{"compound": "ordered PbS0.5Se0.5", "system": "two-dimensional (2D) nanosheet, -1% uniaxial strain in its plane, at right angles to a shortest lattice vector", "method": "PBE", "E_strained − E_unstrained [meV per atom]": 0.361, "in-plane uniaxial stress (+ tensile, − compressive) [N/m]": -0.252}
{"compound": "ZrSiC2", "space_group": "No. 160", "system": "+2.25% uniaxial strain along [0001]", "method": "PBEsol", "E_strained − E_unstrained [meV per atom]": 6.389, "uniaxial stress σ (positive in tension) [GPa]": 6.913}
{"compound": "Mo3Si5C8", "space_group": "No. 156", "system": "+0.75% biaxial strain in the (0001) plane", "method": "PET-MAD-S 1.6 (machine-learned potential)", "E_strained − E_unstrained [meV per atom]": 1.704, "mean biaxial stress (tension positive) [GPa]": 3.215}
{"compound": "BaCoSO", "space_group": "No. 63", "system": "+2.25% uniaxial strain along [010], other dimensions held", "method": "CHGNet 0.3.0 (machine-learned potential)", "E_strained − E_unstrained [meV per atom]": 1.290, "uniaxial stress σ (positive in tension) [GPa]": 0.923}